Computed values

1. Fm-3m TiN(100) on top of F-43m ScNiSb(100): r2SCAN+rVV10 with HSE06 band edges (remark: this method failed a lab check: a barrier's change between two metals on one substrate) electron barrier 0.138 eV, hole barrier 0.222 eV
2. F-43m ZnSe(110) on top of Pm-3m SrZrO3(100), coincidence cell 3: r2SCAN+rVV10 work of separation 0.779 J/m², shortest distance across 2.01 Å, interface dipole 2.18 eV
3. P213 CoSi(110) on top of F-43m GaSb(110): r2SCAN+rVV10 shortest distance across 2.44 Å, interface dipole 0.716 eV
4. InOCl on PtTe2: r2SCAN+rVV10 binding energy 10.6 meV/Å², spacing 3.54 Å, interface dipole 0.0896 eV